Calculated properties

We ran DFT-r2SCAN on ZrMn6Si6 (P6/mmm) and found that its 4d-projected electron count per Zr site in the occupied bands is 3.3, its EF-referenced center of mass of the occupied Zr 4d partial DOS is -2.95 eV, its 3d-projected electron count per Mn site in the occupied bands is 5.9, its EF-referenced center of mass of the occupied Mn 3d partial DOS is -2.28 eV, its 3p-projected electron count per Si site in the occupied bands is 2.9 and its EF-referenced center of mass of the occupied Si 3p partial DOS is -4.01 eV.
We ran r²SCAN+rVV10 on SrSn4Se8 (R-3m) and found that its absorption cross section per unit volume of a small sphere in water from 400 to 700 nm is 5.3 μm²/μm³ and its absorption cross section per unit volume of a small sphere in water from 700 to 1350 nm is 4.1 μm²/μm³.